hexagonal CsRbY₂O₄ in P6̄m2 was studied in MACE-MPA-0 (machine-learned potential), where its mean atomic volume equals 18 Å3/atom. cubic IrRhZnAl in F4̄3m was studied in r2SCAN+rVV10+SOC, where its DOS within ~0.2 eV of EF equals 0.242 states/eV per atom and its mean Fermi velocity ⟨vF⟩ equals 9.148 10⁵ m/s. Within DFT-PBEsol, tetragonal GaAl₄As₅ in I4̄m2 (remark: doubtful) is found to have a CBM effective mass of 0.32 m_e. Mg4PdAg2 in R-3m was studied in DFT-PBEsol, where its K0 equals 65 GPa. Within DFT-r2SCAN, tetragonal Y₄Se₃OF₄ in I4mm is found to have a CBM effective mass of 0.36 m_e. Within DFT-HSE06, monoclinic WNb₅ in C2/m is found to have a computed Eg of 0.0 eV. Within HISS, tetragonal TaZnGaSi in I4̄m2 is found to have a computed Eg of 0.0 eV. Within WC, C49 titanium disilicide in Cmcm (+3% strain applied along the [001] axis) is found to have a DOS within ~0.2 eV of EF of 0.277 states/eV per atom.